DFT results

We ran CHGNet 0.3.0 (machine-learned potential) on LiSmPd2P2 (space group P-3m1) (+2.4% uniaxial strain along [1-100], other dimensions held) and found that its total energy per atom referenced to zero strain is 4.522 meV per atom and its uniaxial stress σ (positive in tension) is 3.561 GPa.
We ran PBEsol on Al2Ga2B3As7 (space group #160) (-1.5% biaxial strain in the (0001) plane) and found that its total energy per atom referenced to zero strain is 5.137 meV per atom and its average of the two in-plane principal stresses (tension taken as positive) is -2.987 GPa.
When CdS (space group #160) (+3% uniaxial strain along [1-100]) is calculated with Stillinger-Weber (force field), the total energy per atom referenced to zero strain is 7.052 meV per atom and the uniaxial stress σ (positive in tension) is 3.027 GPa.
We ran r2SCAN on AlSiSb (space group #156) (+3% biaxial strain in the (11-20) plane) and found that its total energy per atom referenced to zero strain is 20.08 meV per atom and its average of the two in-plane principal stresses (tension taken as positive) is 3.922 GPa.
We ran PBEsol on ordered Mg0.5Zn0.5O (space group #8) (+1.6% biaxial strain in the (001) plane) and found that its total energy per atom referenced to zero strain is 3.072 meV per atom and its average of the two in-plane principal stresses (tension taken as positive) is 2.741 GPa.
We ran rev-vdW-DF2 on 1T-VTe2 (space group #164) (+3% biaxial strain in the (0001) plane) and found that its total energy per atom referenced to zero strain is 6.445 meV per atom and its average of the two in-plane principal stresses (tension taken as positive) is 1.399 GPa.
We ran r2SCAN on Pb2Sn3HgTe6 (space group C2/m) (-0.8% uniaxial strain along [010]) (remark: doubtful) and found that its total energy per atom referenced to zero strain is 0.385 meV per atom.
When SnCdPb6Se8 (space group #10) (-1.5% uniaxial strain along [100], other dimensions held) is calculated with BEEF-vdW, the total energy per atom referenced to zero strain is 1.674 meV per atom and the uniaxial stress σ (positive in tension) is -1.149 GPa.
When Sb2S7 (space group #2) (-2% biaxial strain in the (001) plane) is calculated with rev-vdW-DF2, the total energy per atom referenced to zero strain is 2.813 meV per atom and the average of the two in-plane principal stresses (tension taken as positive) is -0.843 GPa.
We ran PBEsol on FeSeO (space group #14) (+1.2% biaxial strain in the (100) plane) and found that its total energy per atom referenced to zero strain is 3.873 meV per atom and its average of the two in-plane principal stresses (tension taken as positive) is 4.482 GPa.
When Ni3PtSi4 (space group #36) (+0.75% shear strain between [100] and [010]) is calculated with PET-OMAD-S (machine-learned potential), the total energy per atom referenced to zero strain is 0.216 meV per atom and the shear stress is 0.750 GPa.
We ran r2SCAN+D3(BJ) on CN6O (space group #62) (+2.25% biaxial strain in the (001) plane, other dimensions held) (remark: doubtful: the pseudopotential, basis or grid may have caused an error) and found that its total energy per atom referenced to zero strain is -0.146 meV per atom and its average of the two in-plane principal stresses (tension taken as positive) is 0.611 GPa.
We ran CHGNet 0.3.0 (machine-learned potential) on NiPdCoFe (space group #10) (+1% biaxial strain in the (001) plane, other dimensions held) and found that its total energy per atom referenced to zero strain is 2.638 meV per atom and its average of the two in-plane principal stresses (tension taken as positive) is 3.340 GPa.
We ran PBEsol on GaBN2 (space group #115) (+2% uniaxial strain along [110]) and found that its total energy per atom referenced to zero strain is 3.210 meV per atom and its uniaxial stress σ (positive in tension) is 6.404 GPa.
We ran PBEsol on Hg4Au3AgS4 (space group #2) (-1.5% biaxial strain in the (100) plane) and found that its total energy per atom referenced to zero strain is 2.238 meV per atom and its average of the two in-plane principal stresses (tension taken as positive) is -0.975 GPa.
When Ti2VSi2C5 (space group #156) (+3% biaxial strain in the (11-20) plane) is calculated with MACE-MPA-0 (machine-learned potential), the total energy per atom referenced to zero strain is 16.23 meV per atom and the average of the two in-plane principal stresses (tension taken as positive) is 7.334 GPa.
We ran PET-OMAD-S (machine-learned potential) on La2InO2 (space group I4/mmm) (-1.6% biaxial strain in the (001) plane) and found that its total energy per atom referenced to zero strain is 3.959 meV per atom and its average of the two in-plane principal stresses (tension taken as positive) is -1.247 GPa.
We ran MACE-MPA-0 (machine-learned potential) on SrB2PbO6 (space group #148) (+1.5% biaxial strain in the (0001) plane) and found that its total energy per atom referenced to zero strain is 3.457 meV per atom and its average of the two in-plane principal stresses (tension taken as positive) is 2.791 GPa.
When Ru2Ge3 (space group #167) (+1% biaxial strain in the (10-10) plane, other dimensions held) is calculated with r2SCAN, the total energy per atom referenced to zero strain is 3.553 meV per atom and the average of the two in-plane principal stresses (tension taken as positive) is 3.548 GPa.
When COTe (space group R3m) (+2% uniaxial strain along [11-20], other dimensions held) is calculated with r2SCAN+D3(BJ), the total energy per atom referenced to zero strain is 0.307 meV per atom and the uniaxial stress σ (positive in tension) is 0.174 GPa.
We ran PBEsol on corundum-type Ga2O3 (+2.4% biaxial strain in the (10-10) plane, other dimensions held) and found that its total energy per atom referenced to zero strain is 15.48 meV per atom and its average of the two in-plane principal stresses (tension taken as positive) is 10.49 GPa.
We ran GFN1-xTB (tight binding) on PbTi3O7 (space group P21/m) (-1.5% uniaxial strain along [010]) and found that its total energy per atom referenced to zero strain is 1.512 meV per atom and its uniaxial stress σ (positive in tension) is -2.967 GPa.
When ordered Pb2Cu2Te0.5S0.5Se2 (space group #2) (-1.2% biaxial strain in the (100) plane) is calculated with r2SCAN, the total energy per atom referenced to zero strain is 1.040 meV per atom and the average of the two in-plane principal stresses (tension taken as positive) is -0.543 GPa.
We ran r2SCAN on ordered Ga0.5Al0.5Se (space group #140) (+1% biaxial strain in the (001) plane) and found that its total energy per atom referenced to zero strain is 0.666 meV per atom and its average of the two in-plane principal stresses (tension taken as positive) is 0.606 GPa.